Simulation summary

[r²SCAN] Zr2Pd (I4/mcm): energy of formation = -0.47 eV/atom
[GGA-PBEsol] ReSn₂P₂ (P6̄m2): energy of formation = -0.20 eV/atom
[rev-vdW-DF2] Zr₂ONI₂ (Pmm2): energy of formation = -1.82 eV/atom
[r²SCAN] potassium tetracyanothallate(III) (Cmmm): energy of formation = 0.39 eV/atom
[r²SCAN] BaNi₂Si₂ (Cmcm): energy of formation = -0.59 eV/atom
[r²SCAN] Sc2NH (R-3m): energy of formation = -1.26 eV/atom
[r2SCAN+rVV10] AgGeBSe4 (I-4): energy of formation = -0.22 eV/atom
[r²SCAN] cesium hydroxide (R3m): energy of formation = -1.36 eV/atom; vs lab value: CsOH (Cmcm): formation enthalpy -406 kJ/mol, or -1.4 eV/atom
[GGA-PBEsol] cesium tetraiodogallate (I4̄): energy of formation = -0.88 eV/atom
[r²SCAN] Al₃Ge₅Si₂As₂ (P4̄m2): energy of formation = -0.17 eV/atom
[r²SCAN] RbBaLuF₆ (P312): energy of formation = -3.92 eV/atom
[r²SCAN] La₅Mg (R32): energy of formation = -0.03 eV/atom
[r²SCAN] InSn₃Ge₄ (P4̄3m): energy of formation = 0.07 eV/atom
[r²SCAN] MgZn₅O₆ (P3m1): energy of formation = -1.84 eV/atom
[r²SCAN] Ti₄Tc (I4/m): energy of formation = -0.25 eV/atom
[r²SCAN] SnP₂S₆ (R3): energy of formation = -0.36 eV/atom
[r²SCAN] ordered Cs₀.₅Rb₀.₅H (P4/mmm): energy of formation = -0.23 eV/atom
[r²SCAN] TbNiSi3 (Cmmm): energy of formation = -0.72 eV/atom
[r²SCAN] B2 TiBe: energy of formation = -0.16 eV/atom
[r²SCAN] anticotunnite cesium selenide: energy of formation = -1.28 eV/atom
[r²SCAN] Li₁₀Zr₆S₁₇ (C2/m): energy of formation = -1.71 eV/atom
[r2SCAN+rVV10] iodine monochloride (P2₁/c): energy of formation = -0.25 eV/atom; vs lab value: formation enthalpy -8.44 kcal/mol, or -0.183 eV/atom (α, 298 K)
[r²SCAN] CsPdSn (P21/m): energy of formation = -0.43 eV/atom
[r2SCAN+rVV10] lithium zinc germanate (Pc): energy of formation = -2.08 eV/atom